Computed values

Compound, Space group, Case, Method, Result, expt.
BiInF6, R-3, -, PBEsol, bulk modulus 8 GPa, -
LaPdSi, P-6m2, -, HISS+SOC, bulk modulus 98 GPa, -
BiFeO3, R-3c, -, r2SCAN, net magnetization 1.0 μB/atom, "BiFeO3 (perovskite): saturation moment per atom 0.01 μB (in a saturating field, 5 K, weak ferromagnetism of canted antiferromagnet, epitaxial film, SQUID magnetometry)"
tetragonal Nb₇Pt, P4/mmm, -, HSE06, bulk modulus 203 GPa, -
orthorhombic Ga₂Te₃, Imm2, -, LDA, mean atomic volume 29 Å³/atom, -
hexagonal ClCs, P6₃/mmc, -, r2SCAN, lowest Γ-point phonon frequency excluding acoustic modes (imaginary reported as negative) 41.56 cm⁻¹, -
tetragonal AuSr₂, I4/mcm, -, PET-MAD-S 1.6 (machine-learned potential), mean atomic volume 36 Å³/atom, -
trigonal CaSr₂Te₃, P-3m1, -, r2SCAN, electron effective mass 0.36 mₑ, -
orthorhombic GaHfMgZn, Pmmm, (010) in-plane biaxial strain of +2.25%, r2SCAN, lowest Γ-point phonon frequency excluding acoustic modes (imaginary reported as negative) 112.6 cm⁻¹, -
orthorhombic BeCl₃Rb, Cmc2₁, +0.8% uniaxial deformation along [001], r2SCAN, mean atomic volume 27 Å³/atom, -
tetragonal Ba₂MgSr, P4/mmm, -, PET-MAD-S 1.6 (machine-learned potential), Voigt–Reuss–Hill shear modulus 7.29 GPa; Young's modulus (Voigt–Reuss–Hill average) 17.65 GPa; elastic constant C11 19.31 GPa; elastic constant C12 5.37 GPa; elastic constant C13 7.61 GPa; elastic constant C33 12.51 GPa, -
Mg6Te5S, P31m, -, PET-OMat-S (machine-learned potential), ΔEf -1.0 eV per atom, -